r2SCAN run on BaB₂S₆ [Cmce] finished: strongest IR peak position = 626 cm⁻¹, integrated molar absorption coefficient of the strongest IR band = 986 km/mol, sum of infrared (IR) band intensities = 2321 km/mol, frequency of the highest polar LO mode = 711 cm⁻¹
r2SCAN+rVV10 and r2SCAN run on Mg₂CdTeSe₂ [Cmc2₁] finished: strongest IR peak position = 277 cm⁻¹, integrated molar absorption coefficient of the strongest IR band = 316 km/mol, sum of infrared (IR) band intensities = 1427 km/mol, frequency of the highest polar LO mode = 318 cm⁻¹
r2SCAN run on KNd(SO₄)₂ [P-1] finished: strongest IR peak position = 1151 cm⁻¹, integrated molar absorption coefficient of the strongest IR band = 1762 km/mol, sum of infrared (IR) band intensities = 7496 km/mol, frequency of the highest polar LO mode = 1260 cm⁻¹
r2SCAN run on pyrochlore Bi₂Pt₂O₇ finished: strongest IR peak position = 577 cm⁻¹, integrated molar absorption coefficient of the strongest IR band = 2935 km/mol, sum of infrared (IR) band intensities = 7006 km/mol, frequency of the highest polar LO mode = 620 cm⁻¹
r2SCAN+U and HSE06 run on BaCaNiF6 [P-31c] finished: strongest IR peak position = 343 cm⁻¹, integrated molar absorption coefficient of the strongest IR band = 1125 km/mol, sum of infrared (IR) band intensities = 2077 km/mol, frequency of the highest polar LO mode = 475 cm⁻¹
r2SCAN run on Sr₃MgPdO₆ [R-3c] finished: strongest IR peak position = 573 cm⁻¹, integrated molar absorption coefficient of the strongest IR band = 1652 km/mol, sum of infrared (IR) band intensities = 6370 km/mol, frequency of the highest polar LO mode = 650 cm⁻¹
r2SCAN+rVV10 and PBEsol+U run on Cu₂MnSiTe₄ [I-42m] finished: strongest IR peak position = 326 cm⁻¹, integrated molar absorption coefficient of the strongest IR band = 395 km/mol, sum of infrared (IR) band intensities = 981 km/mol, frequency of the highest polar LO mode = 355 cm⁻¹
r2SCAN run on K₂AlF₅·H₂O [Cmcm] finished: strongest IR peak position = 3617 cm⁻¹, integrated molar absorption coefficient of the strongest IR band = 788 km/mol, sum of infrared (IR) band intensities = 3831 km/mol, frequency of the highest polar LO mode = 3638 cm⁻¹
r2SCAN+U and PBEsol+U run on CaCoN [P42/mmc] finished: strongest IR peak position = 779 cm⁻¹, integrated molar absorption coefficient of the strongest IR band = 678 km/mol, sum of infrared (IR) band intensities = 2178 km/mol, frequency of the highest polar LO mode = 824 cm⁻¹
r2SCAN+rVV10 and r2SCAN run on BaAg₂SnSe₂S₂ [C2] finished: strongest IR peak position = 227 cm⁻¹, integrated molar absorption coefficient of the strongest IR band = 374 km/mol, sum of infrared (IR) band intensities = 1597 km/mol, frequency of the highest polar LO mode = 365 cm⁻¹
r2SCAN run on CsSbO₂ [C2/c] finished: strongest IR peak position = 277 cm⁻¹, integrated molar absorption coefficient of the strongest IR band = 1147 km/mol, sum of infrared (IR) band intensities = 2037 km/mol, frequency of the highest polar LO mode = 654 cm⁻¹
r2SCAN+rVV10 and r2SCAN run on HgZnSe₂ [P-4m2] finished: strongest IR peak position = 151 cm⁻¹, integrated molar absorption coefficient of the strongest IR band = 323 km/mol, sum of infrared (IR) band intensities = 772 km/mol, frequency of the highest polar LO mode = 223 cm⁻¹